First-principles data

bare CoSi2(111), ending in a Si-Co-Si trilayer, surface Co atom (bonded to 7 Si, and to Ti of the adsorbate; 0.6 Å below the adsorbate-free surface's top heavy atom) beside intact adsorbed Ti(NMe2)4, coverage 0.91 per nm²
functional: r2SCAN+rVV10
shortest Co-Si bond distance: 2.26 angstrom
longest Co-Si bond distance: 2.33 angstrom
Co–Ti bond length to the adsorbate: 3.24 angstrom